Q: What does r²SCAN give for cubic Os2VGa(110) in Fm-3m?
A: The work function is 4.78 eV.

Q: What does r²SCAN give for rhombohedral In2Ti4N3 in R-3m?
A: The shear modulus is 97 GPa.

Task: estimate the HSE result for ludwigite-type Ni2GaO2(BO3).
Answer: calculated least direct gap 4.82 eV, density 5.54 g/cm³ and energy above competing phases -15 meV/atom

Q: What does r2SCAN+U give for NiIn3V4O16 in P-1 (element: O, face: (-1 1 2))?
A: The energy of a vacancy of O in a face is -0.05 eV.